BaIrSbO6 in P312, (10-10) surface, ending in half a plane of BaO2 over Ir, from the bulk band edges
functional: DFT-HSE06
electron affinity χ: 3.83 eV